First-principles data

Ni2AuIn2 in P3m1
functional: LDA
V/N: 16.0 A^3/atom

CaMnAsH in P4/nmm, under 5 GPa pressure
functional: r2SCAN
magnetic moment: 0.51 μB per atom